DFT results

## Al3PSb2 in I-4m2, No. 119, at 1.5 gigapascals
DFT-PBEsol results
calculated smallest direct gap: 0.768 eV

## Y2S2Te in Immm
LAK results
calculated smallest direct gap: 2.559 eV